We ran PBEsol + transition-state theory with r²SCAN vibrations on Si–vacancy pair on the Rh sublattice in Rh2Si (space group No. 62) (remark: the same calculation in r2SCAN missed its lab check on diffusion in compounds) and found that its log10 of the defect's own diffusion coefficient in cm²/s at 300 °C (along a) is -13.0. When a Ga atom (bonded to 4 O; 2.29 Å from the defect) at interstitial H (charge -1; as a hydroxyl; nearest metals Ga at 2.3 Å, Zn at 2.4 Å, Zn at 2.7 Å, Zn at 2.8 Å and In at 3.0 Å) in non-crystalline In–Ga–Zn oxide with [In]:[Ga]:[Zn] = 1:3:6 is calculated with LAK on r²SCAN geometries (remark: such values missed their lab check; a learned potential made the glass; metals trap two of the electrons, and in HSE06 such forms are almost never as stable as charge +1), the quadrupole coupling C_Q of ⁷¹Ga is -20.5 MHz. We ran CCSD(T)//ωB97X-D3(BJ) on the GeF2(OH)⁻ + F dissociation channel of electron attachment to an isolated GeF3(OH) molecule (remark: not checked against measurements) and found that its thermochemical threshold energy at 0 K is 2.15 eV. We ran harmonic transition-state theory on rev-vdW-DF2 on CH3CCHC(CH2)O* → CH3CCHCCH2* + O* on the Sc/Si-terminated ScSi(010) surface (lattice constants c < a < b) (remark: this method missed its lab check on barriers; the program warned about an electronic state) and found that its log10 of the backward rate constant in s⁻¹ (300 °C, per site at unit coverages) is 0.3. We ran PBEsol on rescaled r²SCAN geometries on the bound vacancy–hydrogen pair in vanadium (space group No. 229) (H coordinated by 5 V) (remark: run without spin, though r2SCAN would give the crystal moments) and found that its binding energy of interstitial H to the vacancy (positive if they attract, without zero-point energy) is 0.38 eV and its binding energy of interstitial H to the vacancy (positive if they attract, with zero-point energy from r2SCAN) is 0.45 eV. When SrPdGe3 (space group No. 107) (r2SCAN-optimized geometry) is calculated with LAK, the ballistic conductance per area (across the (001) plane) is 0.386 ×10¹⁵ S/m², the ballistic conductance per area (across the (100) plane) is 0.526 ×10¹⁵ S/m², the ballistic conductance per area (across the (110) plane) is 0.525 ×10¹⁵ S/m², the ballistic conductance per area (across the (101) plane) is 0.514 ×10¹⁵ S/m² and the ballistic conductance per area (across the (111) plane) is 0.517 ×10¹⁵ S/m². When Al replacing C at the coherent twin interface with (111) twin plane in carbon (space group No. 227) (defect charge of -1) is calculated with HSE06 on r²SCAN geometries (remark: not checked against measurements), the segregation energy (on the site nearest the fault plane, negative if bound) is -0.260 eV and the segregation energy (on the lowest site near the fault, negative if bound) is -0.328 eV. We ran harmonic transition-state theory on RPBE//rev-vdW-DF2 on the decomposition of adsorbed MoO2(NH2)Cl to adsorbed MoO2Cl and NH2 over the Mo/N-terminated (001) surface of β-Mo2N and found that its log10 of the forward rate constant in s⁻¹ (200 °C) is 3.8, its log10 of the forward rate constant in s⁻¹ (300 °C) is 5.4, its log10 of the forward rate constant in s⁻¹ (400 °C) is 6.6 and its log10 of the backward rate constant in s⁻¹ (300 °C, per site at unit coverages) is 11.5. We ran unimolecular rate theory on CCSD(T)//PBE0-D3(BJ) on gaseous Al(CH3CH(CH2)CH3)I2 (10 Pa in 100 Pa of N2) (remark: the same calculation in ωB97M-V missed its lab check on main-group rates) and found that its log10 of the total one-step unimolecular decomposition rate in s⁻¹ (100 °C) is -4.2, its log10 of the total one-step unimolecular decomposition rate in s⁻¹ (200 °C) is -0.7, its log10 of the total one-step unimolecular decomposition rate in s⁻¹ (300 °C) is 1.6, its log10 of the total one-step unimolecular decomposition rate in s⁻¹ (400 °C) is 3.3 and its temperature at which the total one-step unimolecular decomposition rate reaches 0.01 s⁻¹ is 155 °C. We ran optB88-vdW//rev-vdW-DF2 on the reaction Rh(CH2CHCHCH2)* + O* → Rh* + CH2CHCHCH2O* on Rh(111) (remark: the same calculation in rev-vdW-DF2 missed its lab check; the saddle is only one stage's, and another may be higher; DFT didn't follow the whole path) and found that its activation barrier from the separately adsorbed reactants is 1.52 eV. When an Al-on-N antisite defect (Al_N) in wurtzite aluminum nitride (charge +1, spin 3/2, about C3v symmetry, nucleus: N with 4 Al at 1.86 to 1.91 Å, 3.19 Å from the atom with the most spin, mean of 6 alike) is calculated with r²SCAN on HSE06 geometries (remark: in a test radical the isotropic part was over 25% off the all-electron value), the isotropic ¹⁴N hyperfine coupling a is 5.89 MHz and the axial ¹⁴N hyperfine coupling b (A∥ = a + 2b) is 1.10 MHz. We ran PBEsol on rescaled r²SCAN geometries on the V_N–O complex in dititanium nitride (space group No. 136) (vacancy creation plus O insertion beside 6 Ti, H2O dissociating to supply O and give off H2, removed N at the pure element's chemical potential) (remark: not checked against measurements) and found that its solution energy (without zero-point energy) is 1.25 eV and its solution energy (with zero-point energy from r2SCAN) is 1.04 eV. When an O atom (neighbours Ga at 1.88 Å (which has 4 O), Zn at 2.02 Å (4 O), Zn at 2.04 Å (4 O), In at 2.23 Å (3 O); 4.66 Å from the defect) at an O vacancy holding one H (charge 0; as H on metal; the missing O was bonded to 3 In and 1 Ga; nearest metals Ga at 1.9 Å, In at 2.6 Å, In at 2.6 Å, In at 3.2 Å and Ga at 3.2 Å) in underdense amorphous InGaZnO4 of density 5.53 g/cm³ is calculated with r2SCAN (remark: not checked against measurements; a learned potential made the glass; this form is never the stable one in HSE06), the isotropic ¹⁷O hyperfine coupling is -49.9 MHz, the principal ¹⁷O hyperfine value (smallest in size) is -36.2 MHz, the principal ¹⁷O hyperfine value (middle in size) is -36.4 MHz and the principal ¹⁷O hyperfine value (largest in size) is -77.0 MHz. We ran r²SCAN+rVV10 on wurtzite Al0.75Sc0.25N carrying Hf on the cation sublattice at 8.33% site occupancy and C on the anion sublattice at 8.33% site occupancy (0 GPa, Al32Sc12Hf4C4N44 quasirandom supercell, single configuration) and found that its longitudinal sound speed along c at open circuit is 8.17 km/s. When AlMe3 adsorbed on α-cristobalite SiO2(101) with 4.9 NH2 per nm² (adsorbed as the whole molecule, 0.61 per square nanometre) is calculated with RPBE-D3//r²SCAN+rVV10 (remark: not checked against measurements; the surface is metastable, as it has a lower form), the adsorption energy (against half a free Al2Me6 molecule) is -0.97 eV. When the band of the Zn-F stretch of F bonded to two Zn (mixed with the antisymmetric Zn-F stretch of F bonded to two Zn; antisymmetric Zn-F stretch of F bonded to three Zn; one mode per cell) on fluorinated wurtzite ZnO(10-10), with 11.9 F per nm² (cell area 1.3 nm²) is calculated with PBEsol (remark: not checked against measurements), the infrared intensity (per cell, field normal to the surface) is 0.0 km/mol.